Simulation summary

Compound; Symmetry; Theory; Remark; Result
cubic Nb7Sb8Te6; Im-3m, No. 229; r2SCAN; the magnetic order is undecided; "maximum atomic magnetic moment μ_max 0.21 μ_B; magnetization 0.01 T; absolute DOS spin polarization at EF 14 %; ferromagnetic stabilization energy relative to the lowest competing magnetic order 3 meV per magnetic atom"
monoclinic CuHg2NiO4; P2/c, No. 13; r2SCAN; -; "maximum atomic magnetic moment μ_max 1.59 μ_B; magnetization 0.00 T; ferromagnetic stabilization energy relative to the lowest competing magnetic order -19 meV per magnetic atom"
tetragonal ZnCoS2; I-42d, No. 122; r2SCAN+rVV10; -; "maximum atomic magnetic moment μ_max 2.24 μ_B; magnetization 0.00 T; ferromagnetic stabilization energy relative to the lowest competing magnetic order -120.3 meV per magnetic atom"
ScFeIr2; Fm-3m; r2SCAN; -; "maximum atomic magnetic moment μ_max 3.56 μ_B; magnetization 0.92 T; absolute DOS spin polarization at EF 35 %; ferromagnetic stabilization energy relative to the lowest competing magnetic order 122.1 meV per magnetic atom"